Crystal, Symmetry, System, Method, Result
Sn4Al2Sr3, "C2/m, #12", -, DFT (PBEsol), density of states within about 0.2 eV of the Fermi energy 0.152 states/eV per atom; shear modulus (VRH average) 23.35 GPa; Young's modulus (Voigt–Reuss–Hill average) 59.01 GPa; νH 0.264; vL (polycrystal) 3.777 km s⁻¹; transverse elastic wave velocity in the polycrystal 2.140 km s⁻¹
AlCu2Pd, "F-43m, #216", "(110) face, 4.2 Å film", r2SCAN meta-GGA, specific surface energy 1.54 J/m2